Calculated properties

[CCSD(T)//ωB97X-D3(BJ)] gaseous Mo(MeCp)(NO), name: (methylcyclopentadienyl)(nitrosyl)molybdenum (remark: not checked against measurements): E(neutral) − E(anion) at the anion's equilibrium geometry = 1.71 eV